Computed values

| Formula | Case | Theory | Remark | Result |
|---|---|---|---|---|
| bilayer of α-In2Se3-type In2S3 (fourfold side down) on α-In2Se3-type In2S3 (fourfold side up) sliding from AcBbA BcCaB to AcBbA CaAbC stacking | out-of-plane pressure of 1 GPa, stacking labeled bottom to top, anions in uppercase | optB86b-vdW | not checked against measurements; a layer's own planes slip at some shifts, so it may keep its form only by symmetry; this method probably binds layers somewhat too strongly; a change to the β form may be easier than sliding | barrier height along the sliding path 31.34 meV per unit cell; sliding energy barrier per unit area 2.401 meV/Å^2 |
| an antiparallel bilayer of GaSe-type AlSe on GaSe sliding from AbbA BaaB to AbbA CbbC stacking | sites lettered from the bottom, anions in capitals, strained to a common lattice | r2SCAN+rVV10 | not checked against measurements | ΔE_slide out of AbbA BaaB stacking 13.71 meV per unit cell; sliding barrier per area (out of AbbA BaaB stacking) 1.128 meV/Å²; sliding barrier out of AbbA CbbC stacking 11.17 meV per unit cell |